## S impurity at the hcp Ru (10-12)[1-210] symmetric tilt GB, areal solute density 1.46 atoms/nm²
r2SCAN results
remark: this method missed its lab check
minimum segregation energy over all sites, relative to the most stable bulk Ru site (negative if bound): -1.46 eV